DFT results

Ni3Cu3Sn2 (R-3m) | PET-OMat-S (machine-learned potential) | wavenumber of the lowest-lying optical phonon at the Brillouin zone centre (negative if imaginary): 56.89 cm-1
Pd3Au (Pm-3m), on the lattice of Ag3Au | EAM (force field) | wavenumber of the lowest-lying optical phonon at the Brillouin zone centre (negative if imaginary): 81.80 cm-1